{"formula": "hydroxylated monoclinic HfO₂(-111) surface (2.3 terminal OH/nm², 2.3 bridging OH/nm²)", "case": "Hf atom (bonded to 3 N and 5 C) of intact adsorbed HfCp(NMe2)3, coverage 0.76 per nm²", "xc": "HSE06 ΔSCF on r2SCAN+rVV10 geometries", "remark": "not checked against measurements; less sure for a transition metal in a compound", "Hf 4f7/2 CLS (reference: Hf coordinated to 3 N and 5 C in a free CpHf(NMe2)3 molecule) [eV]": 0.80}